At the DFT (r2SCAN) level, tetragonal Sc₂TiSnN [P4/mmm, tetragonal] shows a lattice constant a of 4.496 Å and a lattice constant c of 4.115 Å.
At the r2SCAN+rVV10 level, monoclinic MnAlTe₄ [P2/m, monoclinic] shows a lattice constant a of 6.031 Å, a lattice constant b of 3.904 Å, a lattice constant c of 6.860 Å, a density of 6.090 g/cm³, a mean distance to the nearest neighbour of 2.719 Å and a β of the conventional cell of 90.53 °.
According to DFT (r2SCAN), monoclinic BaPt₃ [C2/m, monoclinic] has a lattice constant a of 9.719 Å, a lattice constant b of 5.612 Å and a lattice constant c of 9.515 Å.
According to DFT-PBEsol, Se substituting for S (site 2 of 3) in V2S3 [P-1] (1 in 18) has a lattice constant a of 5.579 Å, a lattice constant b of 5.621 Å, a lattice constant c of 6.522 Å, a mean distance from the doped site to its 4 nearest neighbours of 2.522 Å and a change in volume per atom of 0.815 %.
At the DFT-PBEsol level, a Re atom occupying a Mn lattice site (ReMn) (site 3 of 4) in monoclinic Zr₃TaMn₈ [Cm, monoclinic] (1 out of 24) shows a lattice constant a of 8.409 Å, a lattice constant b of 4.899 Å, a lattice constant c of 8.488 Å, a mean distance from the doped site to its 6 nearest neighbours of 2.485 Å and a change in volume per atom of 1.215 %.
According to DFT-PBEsol, Hf substituting for Ti in Ti2Cr2AlC3 [P63/mmc] (25% Hf) has a lattice constant a of 2.976 Å, a lattice constant c of 22.65 Å, a mean distance from the doped site to its 6 nearest neighbours of 2.242 Å and a change in volume per atom of 3.520 %.
At the DFT (r2SCAN) level, a Mo atom occupying a W lattice site (MoW) (next to 8 Al and 4 Co) in tetragonal W₄CoCuAl₁₀ [P4/mmm, tetragonal] (x_Mo = 25%) shows a lattice constant a of 3.759 Å, a lattice constant c of 16.38 Å, a mean distance from the doped site to its 12 nearest neighbours of 2.697 Å and a change in volume per atom of 0.072 %.
At the DFT (r2SCAN) level, orthorhombic TaNiP [Pnma, orthorhombic] shows a lattice constant a of 6.082 Å, a lattice constant b of 3.560 Å and a lattice constant c of 7.061 Å.